Calculated properties

According to r2SCAN+rVV10, I4/mmm Y2BiO2(001) on P4/nmm WO3(001) has a minimum atom–atom distance between film and substrate of 2.51 Å and an interface dipole potential step ΔV of -1.59 eV.
At the r2SCAN+rVV10 level, the Fe (110)/MgO2H2 (0001) interface, lattice match 2 shows a minimum atom–atom distance between film and substrate of 2.42 Å and an interface dipole potential step ΔV of 1.39 eV.
At the r2SCAN+rVV10 level, Fm-3m Al(111) on Fm-3m CaF2(111) shows a minimum atom–atom distance between film and substrate of 1.93 Å and an interface dipole potential step ΔV of 1.25 eV.
At the r2SCAN+rVV10 level, the TiSe2 (0001)/BaTe (100) interface shows a minimum atom–atom distance between film and substrate of 3.39 Å and an interface dipole potential step ΔV of 0.964 eV.
At the r2SCAN+rVV10 level, Pmmn Cu3Sn(100) on F-43m AlP(110) shows a minimum atom–atom distance between film and substrate of 2.28 Å and an interface dipole potential step ΔV of 0.0917 eV.
At the r2SCAN+rVV10 level, P42/mnm CoGa3(111) on P63/mmc BN(0001) shows a minimum atom–atom distance between film and substrate of 3.29 Å and an interface dipole potential step ΔV of 0.581 eV.
At the r2SCAN+rVV10 level, P63/mmc Cr2AlC(0001) on F-43m AlSb(111)B, fit 2 shows a minimum atom–atom distance between film and substrate of 2.49 Å and an interface dipole potential step ΔV of -0.488 eV.
At the r2SCAN+rVV10 level, the Pt (100)/CdSiAs2 (110) interface shows a minimum atom–atom distance between film and substrate of 2.30 Å and an interface dipole potential step ΔV of 1.58 eV.
At the r2SCAN+rVV10 level, I4/mmm In(101) on Fm-3m Rb2PtCl6(111) shows a minimum atom–atom distance between film and substrate of 2.81 Å and an interface dipole potential step ΔV of -0.970 eV.
At the r2SCAN+rVV10 level, the NbIr (101)/CaO (100) interface shows a minimum atom–atom distance between film and substrate of 2.05 Å and an interface dipole potential step ΔV of 2.50 eV.
At the r2SCAN+rVV10 level, P6/mmm LaGa2(10-12) on Fm-3m LiH(100) shows a minimum atom–atom distance between film and substrate of 2.60 Å and an interface dipole potential step ΔV of 0.506 eV.
According to r2SCAN+rVV10, the Ag (110)/BaMgF4 (010) interface, lattice match 2 has a minimum atom–atom distance between film and substrate of 2.49 Å and an interface dipole potential step ΔV of 0.717 eV.
At the r2SCAN+rVV10 level, Fm-3m Ag(100) on P4mm BaTiO3(100) shows a minimum atom–atom distance between film and substrate of 2.39 Å and an interface dipole potential step ΔV of 0.0472 eV.
According to r2SCAN+rVV10, the hexagonal Co (10-11)/CaO (100) interface has a minimum atom–atom distance between film and substrate of 2.01 Å and an interface dipole potential step ΔV of 2.37 eV.
At the r2SCAN+rVV10 level, the Ta2B (001)/LiOH (001) interface shows a minimum atom–atom distance between film and substrate of 2.13 Å and an interface dipole potential step ΔV of 4.29 eV.
At the r2SCAN+rVV10 level, Im-3m W(100) on Fm-3m NaBr(100) shows a minimum atom–atom distance between film and substrate of 2.87 Å and an interface dipole potential step ΔV of 2.36 eV.